Simulation summary

PET-MAD-S 1.6 (machine-learned potential) predicts that the (100) surface of orthorhombic GaB₂As₂Sb (space group #44) (5.3 Å thick film) has a surface energy of 0.84 J/m2.

r²SCAN+rVV10 predicts that the (100) surface of tetragonal GaAl₄P₂As₃ (space group #119) (4.0 Å thick film) (remark: doubtful: it includes the strain energy of another functional's geometry) has a surface energy of 0.82 J/m2.